First-principles data

Task: estimate the r2SCAN on HSE06 geometries result for the (W$_{\mathrm{In}}$–Zn$_{\mathrm{Ga}}$) defect complex in InGaZnO$_{4}$ [P2/m, no. 10] (Ga and Zn ordered in rows, charge 0, spin 1, on the In site with 6 O at a mean 2.19 Å, about Cs symmetry, nucleus: O with 1 W at 2.03 Å, 1 Zn at 2.05 Å and 2 In at 2.19 to 2.24 Å, 2.03 Å from the atom with the most spin, mean of 2 alike) (remark: sensitive to the k-mesh).
Answer: electric quadrupole interaction constant eQV_zz/h of O-17 0.64 MHz and Voronoi atomic spin population ρ 0.048 electrons

Task: estimate the r2SCAN on HSE06 geometries result for the (F$_{\mathrm{O}}$–Ge$_{\mathrm{Zr}}$) defect complex in m-ZrO$_{2}$ (charge 0, spin 1/2, on the O site with 3 Zr at a mean 2.09 Å, about C1 symmetry, nucleus: O with 1 Ge at 1.92 Å and 2 Zr at 2.09 to 2.11 Å, 1.92 Å from the atom with the most spin) (remark: this charge is never the stable one).
Answer: electric quadrupole interaction constant eQV_zz/h of O-17 -2.99 MHz and Voronoi atomic spin population ρ 0.079 electrons

Q: What does r2SCAN on HSE06 geometries give for the (Al$_{\mathrm{Ge}}$–Si$_{\mathrm{Ge}}$) defect complex in alpha-quartz GeO$_{2}$ [P3$_{1}$21, no. 152] (charge +1, spin 1, about C1 symmetry, nucleus: O with 1 Si at 1.60 Å and 1 Ge at 1.76 Å, 4.94 Å from the atom with the most spin)?
A: The electric quadrupole interaction constant eQV_zz/h of O-17 is -5.73 MHz and the Voronoi atomic spin population ρ is 0.079 electrons.

Q: What does DD-PBE0 on HSE06 geometries give for the (Zr$_{\mathrm{Hf}}$–Cu$_{\mathrm{i}}$) defect complex in m-HfO$_{2}$ (charge +2, spin 1/2, about C1 symmetry, nucleus: O with 1 Cu at 1.91 Å, 2 Hf at 2.15 to 2.18 Å and 1 Zr at 2.23 Å, 1.91 Å from the atom with the most spin) (remark: the sign means little, as η is near 1)?
A: The electric quadrupole interaction constant eQV_zz/h of O-17 is -3.32 MHz.

Task: estimate the r2SCAN on HSE06 geometries result for the (Al$_{\mathrm{Zr}}$–Ti$_{\mathrm{Hf}}$) defect complex in HfZrO$_{4}$ [Pc, no. 7] (polar orthorhombic phase, Hf and Zr in alternate (001) planes, charge -2, spin 1/2, about C1 symmetry, nucleus: O with 1 Al at 1.91 Å, 1 Hf at 2.06 Å and 1 Zr at 2.18 Å, 2.79 Å from the atom with the most spin).
Answer: electric quadrupole interaction constant eQV_zz/h of O-17 -1.67 MHz and Voronoi atomic spin population ρ 0.005 electrons

Q: What does r2SCAN on HSE06 geometries give for La on Al's site next to Mg on Al's site in α-Al2O3 [R-3c] (charge 0, spin 1/2, about C1 symmetry, nucleus: O with 4 Al at 1.86 to 1.99 Å, 2.74 Å from the atom with the most spin)?
A: The electric quadrupole interaction constant eQV_zz/h of O-17 is 2.18 MHz and the Voronoi atomic spin population ρ is 0.025 electrons.

Q: What does r2SCAN on HSE06 geometries give for Al on Si's site next to interstitial H in HfSiO4 [I41/amd] (charge +1, spin 1/2, about C1 symmetry, nucleus: O with 1 Si at 1.63 Å and 2 Hf at 2.11 to 2.31 Å, 2.83 Å from the atom with the most spin) (remark: the sign means little, as η is near 1)?
A: The electric quadrupole interaction constant eQV_zz/h of O-17 is 2.62 MHz.

Task: estimate the r2SCAN on HSE06 geometries result for Rh$_{\mathrm{Sn}}$ in rutile SnO$_{2}$ (charge +1, spin 1, about D2h symmetry, nucleus: O with 1 Rh at 1.95 Å and 2 Sn at 2.14 Å, 1.95 Å from the atom with the most spin, mean of 2 alike) (remark: the sign means little, as η is near 1).
Answer: electric quadrupole interaction constant eQV_zz/h of O-17 5.66 MHz

Q: What does r2SCAN on HSE06 geometries give for Ti$_{\mathrm{Y}}$ in cubic Y$_{2}$O$_{3}$ (charge 0, spin 1/2, on the Y site with 6 O at a mean 2.28 Å, about S6 symmetry, nucleus: O with 1 Ti at 2.15 Å and 3 Y at 2.28 to 2.32 Å, 2.15 Å from the atom with the most spin, mean of 6 alike)?
A: The electric quadrupole interaction constant eQV_zz/h of O-17 is -1.54 MHz and the Voronoi atomic spin population ρ is 0.012 electrons.

Q: What does r2SCAN on HSE06 geometries give for Os$_{\mathrm{Si}}$ in low quartz (SiO$_{2}$) (charge -1, spin 3/2, about C2 symmetry, nucleus: O with 2 Si at 1.61 to 1.63 Å, 3.47 Å from the atom with the most spin, mean of 2 alike)?
A: The electric quadrupole interaction constant eQV_zz/h of O-17 is -5.56 MHz and the Voronoi atomic spin population ρ is 0.001 electrons.

Q: What does r2SCAN on HSE06 geometries give for the (N$_{\mathrm{O}}$–Ti$_{\mathrm{Mg}}$) defect complex in rock-salt MgO (charge -1, spin 1, about C2 symmetry, nucleus: O with 5 Mg at 2.03 to 2.14 Å and 1 Ti at 2.19 Å, 2.19 Å from the atom with the most spin, mean of 2 alike)?
A: The electric quadrupole interaction constant eQV_zz/h of O-17 is -0.24 MHz and the Voronoi atomic spin population ρ is 0.042 electrons.

Task: estimate the r2SCAN on HSE06 geometries result for the (Cu$_{\mathrm{Zn}}$–Mg$_{\mathrm{Zn}}$) defect complex in wurtzite ZnO [P6$_{3}$mc, no. 186] (charge +1, spin 1, about C1 symmetry, nucleus: O with 1 Cu at 1.89 Å, 1 Mg at 1.97 Å and 2 Zn at 2.03 to 2.04 Å, 1.89 Å from the atom with the most spin) (remark: the sign means little, as η is near 1).
Answer: electric quadrupole interaction constant eQV_zz/h of O-17 3.11 MHz

Task: estimate the r2SCAN on HSE06 geometries result for Al on Si's site next to interstitial H in ZrSiO4 [I41/amd] (charge -1, spin 1/2, about C1 symmetry, nucleus: O with 1 Si at 1.61 Å and 2 Zr at 2.21 to 2.22 Å, 2.22 Å from the atom with the most spin) (remark: this charge is never the stable one; the sign means little, as η is near 1).
Answer: electric quadrupole interaction constant eQV_zz/h of O-17 -2.46 MHz

Task: estimate the r2SCAN on HSE06 geometries result for B on Si's site next to B on Si's site in Si2N2O [Cmc21] (charge -1, spin 1/2, about C1 symmetry, nucleus: O with 2 Si at 1.62 to 1.63 Å, 2.82 Å from the atom with the most spin).
Answer: electric quadrupole interaction constant eQV_zz/h of O-17 -5.25 MHz and Voronoi atomic spin population ρ 0.018 electrons